First-principles data

When ScGa2AlN4 [#156] (+2.4% biaxial strain parallel to (0001)) is calculated with DFT-r2SCAN, the mean electron effective mass is 0.23 electron masses.

We ran DFT-PBEsol on ordered Ge0.0625Si0.9375 [#38] (+1.5% biaxial strain parallel to (010)) (remark: doubtful) and found that its mean electron effective mass is 0.45 electron masses.

We ran PBE+rVV10L on P2Se5 [#43] ((100) plane strained biaxially by +2.4%, remaining dimensions unchanged) and found that its mean electron effective mass is 0.55 electron masses.

We ran mBJ on ordered SnS0.5Se1.5 [#156] (-0.75% biaxial strain parallel to (0001)) and found that its mean electron effective mass is 0.37 electron masses.